{"formula": "step in which adsorbed MoF6 and adsorbed SiH3 react to give adsorbed MoF5 and adsorbed SiH3F on Si-terminated Mo3Si(110)", "xc": "harmonic transition-state theory on optB88-vdW//rev-vdW-DF2", "remark": "the same calculation in rev-vdW-DF2 missed its lab check on barriers; DFT didn't follow the whole path; further bonds break past the saddle", "log10 of the forward rate constant in s⁻¹ (200 °C, per site at unit coverages)": 5.4, "log10 of the forward rate constant in s⁻¹ (300 °C, per site at unit coverages)": 6.5, "log10 of the forward rate constant in s⁻¹ (400 °C, per site at unit coverages)": 7.2, "log10 of the backward rate constant in s⁻¹ (300 °C, per site at unit coverages)": -3.9}
{"formula": "elementary step CH3CH2CH2* + * → CH3CHCH2* + H* on θ-CuAl2(001) with Al termination", "xc": "harmonic transition-state theory on rev-vdW-DF2", "remark": "this method missed its lab check on barriers", "log10 of the forward rate constant in s⁻¹ (200 °C)": 2.8, "log10 of the forward rate constant in s⁻¹ (300 °C)": 4.6, "log10 of the forward rate constant in s⁻¹ (400 °C)": 5.8, "log10 of the backward rate constant in s⁻¹ (300 °C, per site at unit coverages)": 6.0}
{"formula": "dissociation of CNH* into CN* and H* on the Si-terminated TiSi(210) surface (lattice parameters b < c < a)", "xc": "harmonic transition-state theory on rev-vdW-DF2", "remark": "this method missed its lab check on barriers", "log10 of the forward rate constant in s⁻¹ (200 °C)": 4.5, "log10 of the forward rate constant in s⁻¹ (300 °C)": 6.2, "log10 of the forward rate constant in s⁻¹ (400 °C)": 7.4, "log10 of the backward rate constant in s⁻¹ (300 °C, per site at unit coverages)": 4.7}
{"formula": "the reaction Hf(NH2)Cl4* → Hf(NH)Cl4* + H* on Hf/N-terminated HfN(100)", "xc": "harmonic transition-state theory on rev-vdW-DF2", "remark": "this method missed its lab check on barriers; the program warned about an electronic state", "log10 of the forward rate constant in s⁻¹ (200 °C)": -0.2, "log10 of the forward rate constant in s⁻¹ (300 °C)": 2.0, "log10 of the forward rate constant in s⁻¹ (400 °C)": 3.6, "log10 of the backward rate constant in s⁻¹ (300 °C, per site at unit coverages)": -1.2}
{"formula": "CHNH(a) → CNH(a) + H(a) on the Si-terminated (112) face of the tetragonal polymorph of WSi2", "xc": "harmonic transition-state theory on rev-vdW-DF2", "remark": "this method missed its lab check on barriers; the surface itself rearranges; the barrier may be too low, as DFT didn't follow the whole path", "log10 of the forward rate constant in s⁻¹ (200 °C)": 2.6, "log10 of the forward rate constant in s⁻¹ (300 °C)": 4.4, "log10 of the forward rate constant in s⁻¹ (400 °C)": 5.7, "log10 of the backward rate constant in s⁻¹ (300 °C, per site at unit coverages)": 3.9}
{"formula": "COOH* dissociation into CO2* and H* on the Si-terminated C49-TiSi2(021) surface (a < c < b)", "xc": "harmonic transition-state theory on optB88-vdW//rev-vdW-DF2", "remark": "the same calculation in rev-vdW-DF2 missed its lab check on barriers", "log10 of the forward rate constant in s⁻¹ (200 °C)": 6.4, "log10 of the forward rate constant in s⁻¹ (300 °C)": 7.5, "log10 of the forward rate constant in s⁻¹ (400 °C)": 8.2, "log10 of the backward rate constant in s⁻¹ (300 °C, per site at unit coverages)": 4.5}
{"formula": "CH3C(C)C(CH2)CH3* → CH3C(CH2)C(C)CH2* + H* on Ru(10-15)", "xc": "harmonic transition-state theory on rev-vdW-DF2", "remark": "this method missed its lab check on barriers", "log10 of the forward rate constant in s⁻¹ (200 °C)": 12.1, "log10 of the forward rate constant in s⁻¹ (300 °C)": 12.2, "log10 of the forward rate constant in s⁻¹ (400 °C)": 12.3, "log10 of the backward rate constant in s⁻¹ (300 °C, per site at unit coverages)": 7.6}
{"formula": "the reaction C2H6* → C2H5* + H* on N/Ti-terminated TiN(100)", "xc": "harmonic transition-state theory on rev-vdW-DF2", "remark": "this method missed its lab check on barriers", "log10 of the forward rate constant in s⁻¹ (200 °C)": -2.7, "log10 of the forward rate constant in s⁻¹ (300 °C)": -0.3, "log10 of the forward rate constant in s⁻¹ (400 °C)": 1.4, "log10 of the backward rate constant in s⁻¹ (300 °C, per site at unit coverages)": 8.8, "log10 of the reaction probability per collision from the gas (300 °C)": -12.6}
{"formula": "reaction Mo((CH3)3CNH)((CH3)3CN)(NH3)* → Mo((CH3)3CNH2)((CH3)3CN)(NH2)* on Mo/N-terminated β-Mo2N(001)", "xc": "harmonic transition-state theory on optB88-vdW//rev-vdW-DF2", "remark": "the same calculation in rev-vdW-DF2 missed its lab check on barriers; the program warned about an electronic state; further bonds break past the saddle", "log10 of the forward rate constant in s⁻¹ (200 °C)": 0.9, "log10 of the forward rate constant in s⁻¹ (300 °C)": 3.0, "log10 of the forward rate constant in s⁻¹ (400 °C)": 4.4, "log10 of the backward rate constant in s⁻¹ (300 °C)": 4.3}
{"formula": "Al(CH3)ClI(a) → Al(CH3)I(a) + Cl(a) on the Al-terminated (110) face of Al3Ta", "xc": "harmonic transition-state theory on optB88-vdW//rev-vdW-DF2", "remark": "the same calculation in rev-vdW-DF2 missed its lab check on barriers; no saddle was found on the path", "log10 of the forward rate constant in s⁻¹ (200 °C)": 8.8, "log10 of the forward rate constant in s⁻¹ (300 °C)": 9.7, "log10 of the forward rate constant in s⁻¹ (400 °C)": 10.3, "log10 of the reaction probability per collision from the gas (300 °C)": 0.0}
{"formula": "the reaction cyclo[CCCHCHCH]* → CCHCHCHC* on Al-terminated γ-TiAl(110)", "xc": "harmonic transition-state theory on RPBE//rev-vdW-DF2", "log10 of the forward rate constant in s⁻¹ (200 °C)": 10.4, "log10 of the forward rate constant in s⁻¹ (300 °C)": 10.8, "log10 of the forward rate constant in s⁻¹ (400 °C)": 11.2, "log10 of the backward rate constant in s⁻¹ (300 °C)": 6.8}
{"formula": "the reaction cyclo[CH(O)CHCHCHCHCH]* → C6H6* + O* on Ir(211)", "xc": "harmonic transition-state theory on r2SCAN+rVV10//rev-vdW-DF2", "remark": "the same calculation in rev-vdW-DF2 missed its lab check on barriers", "log10 of the forward rate constant in s⁻¹ (200 °C)": 1.9, "log10 of the forward rate constant in s⁻¹ (300 °C)": 3.8, "log10 of the forward rate constant in s⁻¹ (400 °C)": 5.2, "log10 of the backward rate constant in s⁻¹ (300 °C, per site at unit coverages)": -7.0}